## triclinic K$_{2}$GeSe$_{3}$ (P$\bar{1}$), fluorine dopant on a selenium site (FSe), most favourable growth environment for this defect, position 2i, (x, y, z) = (0.37, 0.81, 0.92)
r²SCAN+rVV10 with HSE06 band edges results
formation energy at the VBM for charge state +1: -0.38 eV
formation energy at the VBM for charge state -1: 3.10 eV